Computed values

When the (11$\bar{2}$0) surface plane of trigonal MgZnSSe (P3m1) (8.1-Å-thick slab) is calculated with GGA-PBE, the electron affinity χ is 3.5 eV.

When Hf2Sn2S3Se5 (Cm) is calculated with PET-OMat-S+D3(BJ) (machine-learned potential), the ΔE$_f$ is -1.0 eV per atom.

When hexagonal Hf$_5$ZrN$_6$ (P$\bar{6}$2m) is calculated with PET-MAD-S 1.6 (machine-learned potential), the ΔE$_f$ is -1.9 eV per atom.

When β-SnF$_2$ is calculated with GGA-PBEsol, the ΔE$_f$ is -2.2 eV per atom. Experiment gives SnF2 (C2/c) a formation enthalpy of -648.5 kJ/mol (298.15 K).

When a neutral Re-on-S antisite (site 3 of 4) in NbW2ReS8 (Pmm2) (24-atom cell) is calculated with LDA (remark: doubtful: the moment doesn't fit the electron count, so bands are partly filled on this k-mesh), the total spin magnetic moment of the cell is 0.764 μ_B and the largest local magnetic moment (spin contribution) is 0.531 μ_B.

When wurtzite InSb (P6$_3$mc) is calculated with PBEsol+D3(BJ) (remark: doubtful: it includes the strain energy of another functional's geometry), the ΔE$_f$ is 0.0 eV per atom. As measured, InSb (F-43m) has a formation enthalpy of -7.44 kcal/mol (298 K).

We ran LDA on the (11$\bar{2}$0) surface plane of trigonal Ge$_3$C (P3m1) (7.2-Å-thick slab) and found that its ionization potential (IP) is 4.9 eV.

When the (010) surface plane of M'-type YTaO$_4$ (10.8-Å-thick slab) is calculated with GGA-PBEsol, the ionization potential (IP) is 7.6 eV.

We ran HSE06@PBE on the (11$\bar{2}$0) surface plane of rhombohedral LiNbS$_3$ (R3c) (6.3-Å-thick slab) and found that its ionization potential (IP) is 6.7 eV.

We ran SevenNet-l3i5 (machine-learned potential) on the (110) surface of AlN (F-43m) (4.7 Å film) and found that its γ$_{surf}$ is 2.3 J/m2.

When bismuth substituting for hafnium (Bi$_{\mathrm{Hf}}$) in rhombohedral HfSiC$_2$ (R3m) (ε$_{biaxial}$ = +2.25%, strain plane (0001) in the ordered-cell basis, doping level 1/7) is calculated with HSE (remark: doubtful: the moment doesn't fit the electron count, so bands are partly filled on this k-mesh), the calculated maximum gap around the Fermi energy is 1.805 eV, the calculated electronic gap between occupied and empty levels is 0.000 eV, the total spin magnetic moment of the cell is 0.750 μ_B and the largest local magnetic moment (spin contribution) is 0.057 μ_B.

When iron substituting for cobalt (Fe$_{\mathrm{Co}}$) (site 2 of 3) in monoclinic Li$_4$Co$_3$OF$_8$ (Cm) (1/9 substitution) is calculated with r2SCAN+rVV10 (remark: doubtful: it includes the strain energy of another functional's geometry), the substitutional energy is -0.3 eV.

When a sheet of Mo4Se5STe2 is calculated with LDA, the ΔE$_f$ is -0.6 eV per atom.

We ran PW91 on monoclinic Zr$_2$Ti$_2$NbN$_5$ (C2/m) (remark: doubtful: it includes the strain energy of another functional's geometry) and found that its ΔE$_f$ is -1.8 eV per atom.

We ran LDA on a 2D slab of PbSnS$_3$ (remark: doubtful) and found that its electron affinity χ is 6.2 eV.

When the (100) surface plane of tetragonal GaPO$_4$ (I$\bar{4}$) (7.4-Å-thick slab) is calculated with GGA-PBEsol, the electron affinity χ is 5.4 eV.

We ran LDA on the (100) surface of Ca2Au2Pb (P4/mbm) (11.9 Å film) (remark: doubtful: it includes the strain energy of another functional's geometry) and found that its γ$_{surf}$ is 1.0 J/m2.

We ran LDA on a neutral oxygen interstitial (O$_{\mathrm{i}}$) in trigonal SnSi$_2$Ge$_3$ (P3m1) (24-atom simulation cell, with respect to the elemental phases) (remark: doubtful: it includes the strain energy of another functional's geometry) and found that its formation energy E$_f$ is -2.7 eV.

When orthorhombic Ba$_2$SrHfTi$_2$O$_9$ (Cmmm) is calculated with PBE+U (remark: doubtful: it includes the strain energy of another functional's geometry), the energy of mixing ΔE$_{mix}$ (reference states: Ba$_2$SrTi$_3$O$_9$ and Ba$_2$SrHf$_3$O$_9$, both in space group Cmmm) is 4.193 meV atom⁻¹.

When cubic CsPbF$_3$ is calculated with GGA-PBEsol, the calculated bandgap energy is 2.6 eV.

When a (100) film of TiIrSi2 (about 8 Å thick (on the ordered crystal's own axes)) is calculated with GGA-PBE, the DOS near E$_F$ (about ±0.2 eV) is 0.571 states/eV per atom.

We ran LDA on arsenic substituting for tellurium (As$_{\mathrm{Te}}$) in trigonal PtMoSe$_3$Te (P3m1) (1/4 substitution) (remark: doubtful: it includes the strain energy of another functional's geometry) and found that its substitutional energy is 0.3 eV.

When a neutral gallium antisite on the indium site (Ga$_{\mathrm{In}}$) in cubic AuInGa (F$\bar{4}$3m) (24-atom simulation cell) is calculated with GGA-PBEsol, the average outward displacement of the defect's nearest neighbors is -0.104 Å and the largest host-atom relaxation distance is 0.104 Å.

We ran GGA-PBE on a neutral F vacancy (next to 9 F and 3 Lu) in LuF3 (P-3c1) (24-atom cell) and found that its average outward displacement of the defect's nearest neighbors is -0.053 Å and its largest host-atom relaxation distance is 0.495 Å.